Computed values

formula	space group	case	functional	remark	result	observed
O3-type NaCrS<sub>2</sub>	-	-	PBE	-	net magnetic moment 0.8 μB per atom	-
beryllium yttrium niobium silicide (Be<sub>2</sub>YNbSi<sub>2</sub>)	P-3m1	neutral beryllium-on-silicon antisite (Be<sub>Si</sub>), (0001) biaxial strain ε = +2% (indexed on the ordered crystal's axes), 24 atoms per cell, elemental reference states	r²SCAN	doubtful: it includes the strain energy of another functional's geometry	formation energy 1.1 eV	-
fluorite-type CoSi<sub>2</sub>(111) surface	Fm-3m	slab thickness = 12.2 Å	PBE	-	work function 5.0 eV	CoSi2 (Fm-3m): work function 4.4 eV (approximate mid-value of reported values)
SiC<sub>7</sub>	P-42m	hydrogen dopant on a carbon site (H<sub>C</sub>) (site 1 of 3), 1-in-28 doping, with +0.8% equibiaxial strain parallel to (001)	RPBE+D3	doubtful: it includes the strain energy of another functional's geometry	substitution energy 0.6 eV	-
hafnium nickel silicide (HfNi<sub>2</sub>Si<sub>2</sub>)	I4/mmm	(100) slab, slab thickness = 7.4 Å	PW91	-	calculated band gap 0.0 eV	-
ordered Hf<sub>0.25</sub>Zr<sub>0.75</sub>C	Pm-3m	-	SevenNet-l3i5 (machine-learned potential)	-	shear modulus (Hill average) 155.5 GPa; Young's modulus (Hill average) 380.3 GPa; energy of mixing from HfC and ZrC in the Fm-3m structure 4.841 meV/atom	-
WMoS<sub>2</sub>Se<sub>2</sub>	P-6m2	iron dopant on a molybdenum site (Fe<sub>Mo</sub>), substituted fraction x = 1/4	PBE+D3(BJ)	-	substitution energy 2.8 eV	-
CdZnSeTe	R3m	bismuth dopant on a zinc site (Bi<sub>Zn</sub>), substituted fraction x = 1/7	PET-OMat-S+D3(BJ) (machine-learned potential)	-	substitution energy 1.2 eV	-
indium gallium sulfide (InGaS<sub>3</sub>)	R32	(10-10) slab, slab thickness = 3.7 Å	PBE	-	surface energy 0.0 J/m²	-
β-Ag<sub>2</sub>Te(010) surface	P2<sub>1</sub>/c	slab thickness = 8.8 Å	PBEsol	-	mean distance to the nearest neighbour 2.723 Å; distance between the film's outermost nuclei 7.951 Å; shortest distance between two atoms 2.694 Å	-
cadmium zinc oxide (CdZn<sub>2</sub>O<sub>3</sub>)	R3	phosphorus dopant on an oxygen site (P<sub>O</sub>) (site 2 of 4), substituted fraction x = 1/12	r²SCAN	-	lattice constant a 5.859 Å; lattice constant c 16.83 Å; mean distance from the doped site to its 4 nearest neighbours 2.331 Å; change in volume per atom 4.825 %	-
ordered Si<sub>0.5</sub>Ge<sub>0.3</sub>Sn<sub>0.2</sub>	R3m	-	r²SCAN	-	formation energy 0.1 eV per atom	-
Cd2HgS2Se	P3m1	-	PBEsol	doubtful: the gap is so narrow that the bands may be crossed or inverted	calculated smallest direct gap 0.064 eV	-
Cr2TaNbO8	Imm2	-	r²SCAN	-	net magnetic moment 0.5 μB per atom	-
Pt2Pd3	Immm	(010) surface, 7.9 Å film	PBEsol	-	surface energy 2.2 J/m²	-
ZrTaC2	P4/mmm	(110) surface, 6.8 Å film	r²SCAN	-	density of states within about 0.2 eV of the Fermi level 0.264 states/eV per atom	-